Calculated properties

| formula | space group | system | theory | result | observed |
|---|---|---|---|---|---|
| tetragonal Hf$_{3}$Zr$_{2}$O$_{10}$ | I4/mmm | -1.5% biaxial strain in the (001) plane | r2SCAN | a 3.522 Å; c lattice constant 25.43 Å; calculated density 9.244 g cm⁻³; avg. NN distance r$_{NN}$ 2.168 Å; shortest center-to-vertex distance in the Hf coordination polyhedron 2.165 Å; largest Hf–ligand distance in the first coordination shell 2.167 Å | - |
| monoclinic ZrRe$_{2}$Mo | P2/m | at 10 GPa | PBE | a 2.753 Å; lattice parameter b 4.481 Å; c lattice constant 5.228 Å; calculated density 14.63 g cm⁻³; avg. NN distance r$_{NN}$ 2.704 Å; avg. NN distance at the Re site (14 neighbors) 2.924 Å | - |
| monoclinic SrCa$_{3}$O$_{4}$ | C2/m | - | PBEsol | a 11.42 Å; lattice parameter b 3.439 Å; c lattice constant 5.977 Å; calculated density 3.906 g cm⁻³; avg. NN distance r$_{NN}$ 2.386 Å; lattice parameter β (conventional cell) 100.1 deg | - |
| monoclinic YRe$_{2}$FeO$_{8}$ | P2/c | - | PBE+U | a 5.281 Å; lattice parameter b 5.639 Å; c lattice constant 10.72 Å; lattice parameter β (conventional cell) 112.7 deg | - |
| CuPt-type InGaAs$_{2}$ | - | - | PBE | a 4.221 Å; c lattice constant 20.73 Å; calculated density 5.208 g cm⁻³; avg. NN distance r$_{NN}$ 2.537 Å; shortest center-to-vertex distance in the Ga coordination polyhedron 2.484 Å; largest Ga–ligand distance in the first coordination shell 2.556 Å | - |
| orthorhombic Al$_{3}$BP$_{2}$As$_{2}$ | Pmm2 | - | PBEsol | a 3.729 Å; lattice parameter b 3.757 Å; c lattice constant 10.97 Å; calculated density 3.278 g cm⁻³; avg. NN distance r$_{NN}$ 2.282 Å | - |
| tetragonal Mn$_{4}$SeTe$_{3}$ | P4mm | -1% biaxial strain in the (001) plane | rev-vdW-DF2 | a 4.023 Å; c lattice constant 12.16 Å; calculated density 5.753 g cm⁻³; avg. NN distance r$_{NN}$ 2.582 Å; shortest center-to-vertex distance in the Te coordination polyhedron 2.647 Å; largest Te–ligand distance in the first coordination shell 2.651 Å | - |
| monoclinic HfSnS$_{2}$Se$_{2}$ | P2/m | - | PBE+D3(BJ) | a 5.929 Å; lattice parameter b 3.694 Å; c lattice constant 6.555 Å; calculated density 6.015 g cm⁻³; avg. NN distance r$_{NN}$ 2.612 Å; lattice parameter β (conventional cell) 93.24 deg | - |
| monoclinic FeCoB$_{2}$ | P2$_{1}$/m | -1.2% biaxial strain in the (010) plane | PBEsol | a 3.852 Å; lattice parameter b 3.074 Å; c lattice constant 5.444 Å; calculated density 7.498 g cm⁻³; avg. NN distance r$_{NN}$ 1.964 Å; shortest center-to-vertex distance in the Fe coordination polyhedron 2.055 Å | - |
| tetragonal WSO$_{6}$ | I4/mmm | at 7.5 GPa | PBEsol | a 4.912 Å; c lattice constant 14.08 Å; calculated density 6.096 g cm⁻³; avg. NN distance r$_{NN}$ 1.656 Å | - |
| hexagonal TaNbC$_{2}$ | P-6m2 | +2.4% biaxial strain in the (11-20) plane | PBE | a 3.101 Å; c lattice constant 5.890 Å; calculated density 10.29 g cm⁻³; avg. NN distance r$_{NN}$ 2.295 Å; shortest center-to-vertex distance in the C coordination polyhedron 2.292 Å; largest C–ligand distance in the first coordination shell 2.325 Å | - |
| orthorhombic Mg$_{2}$TlAlI$_{8}$ | Cmmm | - | PBEsol | a 9.688 Å; lattice parameter b 10.09 Å; c lattice constant 9.001 Å; calculated density 4.887 g cm⁻³; avg. NN distance r$_{NN}$ 2.864 Å | - |
| monoclinic LuScTa$_{2}$O$_{8}$ | P2 | - | PBEsol | a 4.889 Å; lattice parameter b 5.678 Å; c lattice constant 5.146 Å; calculated density 8.259 g cm⁻³; avg. NN distance r$_{NN}$ 1.962 Å; lattice parameter β (conventional cell) 92.42 deg | - |
| tetragonal Sc$_{2}$V$_{2}$PtCu | P4/mmm | - | PBEsol | a 3.059 Å; c lattice constant 10.23 Å; calculated density 7.812 g cm⁻³; avg. NN distance r$_{NN}$ 2.713 Å; shortest center-to-vertex distance in the Cu coordination polyhedron 2.792 Å; largest Cu–ligand distance in the first coordination shell 3.059 Å | - |
| trigonal TiTaTe$_{4}$ | P-3m1 | -1.5% uniaxial strain along [11-20] | PBE+D3(BJ) | a 3.658 Å; c lattice constant 13.02 Å; calculated density 8.213 g cm⁻³; avg. NN distance r$_{NN}$ 2.758 Å; shortest center-to-vertex distance in the Te coordination polyhedron 2.733 Å; largest Te–ligand distance in the first coordination shell 2.790 Å | - |
| monoclinic TaVO$_{5}$ | Pm | at 4.5 GPa | PBE | a 3.775 Å; lattice parameter b 3.615 Å; c lattice constant 6.290 Å; calculated density 6.078 g cm⁻³; avg. NN distance r$_{NN}$ 1.824 Å; shortest center-to-vertex distance in the Ta coordination polyhedron 1.908 Å | - |
| Fe3Co3Mg2C2 | P4mm | -0.5% uniaxial strain along [110] | PBEsol | a 3.746 Å; c lattice constant 7.518 Å; calculated density 6.562 g cm⁻³; avg. NN distance r$_{NN}$ 2.022 Å; shortest center-to-vertex distance in the Co coordination polyhedron 1.871 Å; largest Co–ligand distance in the first coordination shell 1.884 Å | - |
| rhombohedral ZrNb$_{5}$N$_{6}$ | R32 | at 1.5 GPa | PBEsol | a 5.167 Å; c lattice constant 16.46 Å; calculated density 8.371 g cm⁻³; avg. NN distance r$_{NN}$ 2.180 Å; shortest center-to-vertex distance in the Nb coordination polyhedron 2.167 Å; largest Nb–ligand distance in the first coordination shell 2.207 Å | - |
| cubic La$_{2}$FeAlO$_{6}$ | Fm-3m | - | LDA | a 7.478 Å; calculated density 7.253 g cm⁻³; avg. NN distance r$_{NN}$ 2.019 Å | - |
| fluorite-type magnesium fluoride | Fm-3m | at 4 GPa | PBEsol | a 4.871 Å; calculated density 3.580 g cm⁻³; avg. NN distance r$_{NN}$ 2.109 Å; shortest center-to-vertex distance in the Mg coordination polyhedron 2.109 Å; largest Mg–ligand distance in the first coordination shell 2.109 Å; volume change -3.161 % | MgF2 (sellaite, P42/mnm) at ambient pressure: density 3.18 g/cm³ |
| LiEuB3S6 | Cc | - | PBE+U | a 15.02 Å; lattice parameter b 8.743 Å; c lattice constant 8.078 Å; lattice parameter β (conventional cell) 116.7 deg | - |
| monoclinic Co$_{2}$SbAsS$_{2}$ | P2$_{1}$ | - | PBE | a 5.716 Å; lattice parameter b 5.720 Å; c lattice constant 5.726 Å; calculated density 6.718 g cm⁻³; avg. NN distance r$_{NN}$ 2.335 Å; lattice parameter β (conventional cell) 90.86 deg | - |
| Pt3NiSi4 | Cmc21 | -3% biaxial strain in the (001) plane | PBEsol | a 6.841 Å; lattice parameter b 11.39 Å; c lattice constant 5.643 Å; calculated density 11.42 g cm⁻³; avg. NN distance r$_{NN}$ 2.342 Å; shortest center-to-vertex distance in the Ni coordination polyhedron 2.307 Å | - |
| rhombohedral GaAlO$_{3}$ | R-3 | -3% uniaxial strain along [11-20] | PBE | a 4.932 Å; c lattice constant 13.47 Å; calculated density 5.194 g cm⁻³; avg. NN distance r$_{NN}$ 1.879 Å; shortest center-to-vertex distance in the Al coordination polyhedron 1.857 Å; largest Al–ligand distance in the first coordination shell 1.992 Å | - |
| Bi2SbGaTe6 | Cm | +1.5% biaxial strain in the (100) plane | rev-vdW-DF2 | a 20.13 Å; lattice parameter b 4.351 Å; c lattice constant 7.602 Å; calculated density 6.936 g cm⁻³; avg. NN distance r$_{NN}$ 2.975 Å; shortest center-to-vertex distance in the Sb coordination polyhedron 2.986 Å | - |
| YCI | - | sheet, +4.5% uniaxial strain in its plane, at right angles to a shortest lattice vector | LDA | a 3.791 Å; lattice parameter b 7.436 Å; avg. NN distance r$_{NN}$ 2.237 Å; thickness excluding van der Waals radii 6.719 Å; shortest center-to-vertex distance in the C coordination polyhedron 1.320 Å; largest C–ligand distance in the first coordination shell 1.320 Å | - |
| orthorhombic CuGaO$_{2}$ (copper gallium oxide) | Cmc2$_{1}$ | -1.5% biaxial strain in the (001) plane | rev-vdW-DF2 | a 3.177 Å; lattice parameter b 5.503 Å; c lattice constant 11.00 Å; calculated density 5.708 g cm⁻³; avg. NN distance r$_{NN}$ 1.903 Å; shortest center-to-vertex distance in the O coordination polyhedron 1.824 Å | unstrained CuGaO2 (R-3m): density 6.034 g/cm³ (X-ray) |
| trigonal SnGe$_{11}$ | P3m1 | - | PBE | a 4.117 Å; c lattice constant 20.36 Å; calculated density 5.098 g cm⁻³; avg. NN distance r$_{NN}$ 2.517 Å | - |
| trigonal Al$_{3}$PAs$_{2}$ | P3m1 | -2.4% biaxial strain in the (0001) plane | PBEsol | a 3.872 Å; c lattice constant 9.849 Å; calculated density 3.400 g cm⁻³; avg. NN distance r$_{NN}$ 2.388 Å; shortest center-to-vertex distance in the As coordination polyhedron 2.409 Å; largest As–ligand distance in the first coordination shell 2.452 Å | - |
| tetragonal TiCo$_{2}$Al | P4/mmm | - | PBEsol | a 4.059 Å; c lattice constant 2.898 Å; calculated density 6.700 g cm⁻³; avg. NN distance r$_{NN}$ 2.494 Å; shortest center-to-vertex distance in the Ti coordination polyhedron 2.494 Å; largest Ti–ligand distance in the first coordination shell 2.494 Å | - |
| orthorhombic Ta$_{2}$Nb$_{4}$AsP$_{5}$ | Imm2 | - | r2SCAN | a 3.345 Å; lattice parameter b 3.354 Å; c lattice constant 34.55 Å; calculated density 8.253 g cm⁻³; avg. NN distance r$_{NN}$ 2.541 Å; shortest center-to-vertex distance in the Ta coordination polyhedron 2.521 Å | - |
| monoclinic Ru$_{3}$CoNi$_{4}$ | P2/m | - | PBEsol | a 4.425 Å; lattice parameter b 2.527 Å; c lattice constant 8.409 Å; calculated density 10.69 g cm⁻³; avg. NN distance r$_{NN}$ 2.513 Å; lattice parameter β (conventional cell) 99.50 deg | - |